{"compound": "CsReN₂F₂", "space_group": "C2/c, #15", "method": "PBEsol", "heat of formation [eV/atom]": -1.06}
{"compound": "scandium aluminate", "space_group": "C2/m, #12", "method": "PBE", "calculated bandgap [eV]": 4.02}